Calculated properties

PBEsol run on (10-10) surface of AlN with one NH2 group bonded to each outermost aluminum and one hydrogen atom to each outermost nitrogen, band of the N-H stretch of weakly hydrogen-bonded NH bonded to three Al (2 modes per cell) at the reacting site before the step N-H* + HfCl4 → N-HfCl3* + HCl, in-plane cell area of 0.9 nm² (remark: not checked against measurements; rough, from few k-points) finished: infrared intensity (per cell, summed over both in-plane directions) = 560 km/mol